Within r2SCAN, magnesium fluorotitanate (P3̄1c) (+3% uniaxial strain along [0001]) is found to have a computed band gap of 5.3 eV.

C₄H₄N₈O₂ (P2₁/c) was studied in r2SCAN+D3(BJ), where its computed band gap equals 2.4 eV.

MgScIr₄ (F4̄3m) was studied in SCAN+rVV10, where its computed band gap equals 0.0 eV.

Within r2SCAN, WMn₂Ge (P4/mmm) (+2.25% biaxial strain in the (001) plane) is found to have a computed band gap of 0.0 eV.